{"formula": "Y4Ir2Ga", "sg": "R-3m, rhombohedral", "xc": "r2SCAN meta-GGA", "electrons per atom (filled shells, Ga 4p)": 2.4, "band centre from the Fermi level (filled shells, Ga 4p) [eV]": -2.10}